{"formula": "TiN(111) with a complete NH monolayer at the would-be N positions", "case": "surface Ti atom (bonded to 3 N, and to 2 F of the adsorbate; 0.9 Å above the adsorbate-free surface's top heavy atom) beside reacted SF6 (split into F4S (with no bond to the surface) and 2 × F (on Ti)), adsorption density 1.08 nm⁻²", "xc": "r²SCAN on r²SCAN+rVV10 geometries", "remark": "an idealized termination; other products may be lower", "Q_Bader of Ti (ground state) [e]": 2.23, "Bader charge on Ti in the core-hole state, including the charge of the hole [e]": 1.90}
{"formula": "NbC (niobium carbide)", "sg": "Fm-3m, #225", "case": "Ti_i migration", "xc": "DFT-r2SCAN", "Q_Bader(Ti), lowest-energy state [e]": 1.23, "magnetic moment of the titanium atom in the minimum-energy configuration [Bohr magnetons]": 0, "ground-state relaxation volume [Å^3]": 22.0, "shortest Ti-C distance in the lowest-energy state [angstrom]": 1.98, "shortest Ti-Nb distance in the lowest-energy state [angstrom]": 2.39}
{"formula": "bare α-Al2O3(0001)", "case": "Ti atom (bonded to 4 I, and to 3 O of the surface) of intact adsorbed TiI4, coverage 0.73 per nm²", "xc": "r²SCAN on r²SCAN+rVV10 geometries", "remark": "partly dissociated, with a bond stretched by over 18%; at best metastable, as a reacted form is lower", "Q_Bader of Ti (ground state) [e]": 1.96}
{"formula": "Ag", "sg": "Fm-3m", "case": "Ti on Ag's site", "xc": "DFT-r2SCAN", "Bader charge on Ti [e]": 1.33, "Ti site moment, m(Ti) [Bohr magnetons]": 1.41, "shortest Ti-Ag interatomic distance [angstrom]": 2.90}
{"formula": "amorphous Ir45Ta55 with one Ir atom replaced by Ti", "case": "sample mean, one value per site", "xc": "DFT-r2SCAN", "remark": "a learned potential made the glass", "Bader charge of Ti [e]": 1.30, "Bader volume of Ti [Å^3]": 9.7, "magnetic moment of the titanium atom, m(Ti) [Bohr magnetons]": 0, "first-neighbour distance of the Ti atom [angstrom]": 2.52}
{"formula": "tetragonal strontium titanate", "case": "(Vac_O–La_Sr) defect complex, charge +3, on the O site with 2 Ti at 1.96 Å and 4 Sr at 2.67 to 2.85 Å, atom: Ti with 5 O at 1.78 to 1.95 Å, 2.1 Å from the defect", "xc": "DFT-r2SCAN", "QTAIM atomic charge of Ti in the ground state [e]": 2.21, "Ti Bader charge variation ΔQ with respect to the perfect lattice [e]": -0.08}
{"formula": "pristine copper (111) substrate", "case": "Ti atom (bonded to 4 N, and to Cu of the surface) of intact adsorbed Ti(NMe2)4, adsorption density 0.67 nm⁻²", "xc": "r²SCAN on r²SCAN+rVV10 geometries", "Q_Bader of Ti (ground state) [e]": 1.98, "Bader charge on Ti in the core-hole state, including the charge of the hole [e]": 1.64, "adsorbate Bader electron gain in the core-hole state (overstates charge transfer)": 0.96}
{"formula": "In2O3(111) (bixbyite, hydroxylated, bridging OH: 3.4 nm⁻²)", "case": "Ti atom (in C6H18N3Ti; bonded to 3 N, and to O of the surface) of the adsorbed product of the step O-H* + Ti(NMe2)4 → O-Ti(NMe2)3* + HNMe2, adsorption density 0.56 nm⁻²", "xc": "r²SCAN on r²SCAN+rVV10 geometries", "remark": "the product may have lower forms", "Q_Bader of Ti (ground state) [e]": 2.07, "Bader charge on Ti in the core-hole state, including the charge of the hole [e]": 1.81, "adsorbate Bader electron gain in the core-hole state (overstates charge transfer)": 0.47}